## HfNiPtPd (Pmmm), on the lattice of HfRhPtPd
LDA results
D(E) averaged from about 0.2 eV below to about 0.2 eV above EF: 0.252 states/eV per atom
mean carrier speed at the Fermi energy: 2.743 10⁵ m/s
largest atomic spin magnetic moment: 0.000 μ_B

## NiSiGe (F-43m)
HSE06 results
D(E) averaged from about 0.2 eV below to about 0.2 eV above EF: 0.256 states/eV per atom
mean carrier speed at the Fermi energy: 9.268 10⁵ m/s